First-principles data

- dissociative electron attachment to gas-phase Co(SiH3)(CO)4 forming SiH3⁻ and Co(CO)4: ωB97M-V//ωB97X-D3(BJ) (remark: not checked against measurements; the double hybrid and the other functionals disagree) thermochemical threshold energy at 0 K 0.86 eV